DFT results

PBEsol predicts that Al5Sb3As2 (Cm) (+0.75% biaxial strain in the (001) plane) has a lowest q = 0 optical phonon frequency ν_opt (minus sign if imaginary) of 57.39 cm^-1.
PET-MAD-S 1.6 (machine-learned potential) gives Ti₄CN₂ (#119) a lowest q = 0 optical phonon frequency ν_opt (minus sign if imaginary) of 232.9 cm^-1.
r²SCAN gives RbCl₂ (#139) a lowest q = 0 optical phonon frequency ν_opt (minus sign if imaginary) of 26.91 cm^-1.
PET-OMat-S (machine-learned potential) predicts that RuNb₅CN₅ (#156) has a lowest q = 0 optical phonon frequency ν_opt (minus sign if imaginary) of -140.1 cm^-1.
optPBE-vdW predicts that Ga₂Fe₂La (#139) has a lowest q = 0 optical phonon frequency ν_opt (minus sign if imaginary) of 70.32 cm^-1.
r2SCAN+D3(BJ) gives C₂H₆Zn (#14) (at 0.5 GPa) a lowest q = 0 optical phonon frequency ν_opt (minus sign if imaginary) of 57.13 cm^-1.
PBEsol predicts that Ba₃Na₃AsSb₂ (#189) has a lowest q = 0 optical phonon frequency ν_opt (minus sign if imaginary) of 68.43 cm^-1.
HSE06 gives MoP2 (C2/m) (at 9 GPa) a lowest q = 0 optical phonon frequency ν_opt (minus sign if imaginary) of 198.8 cm^-1.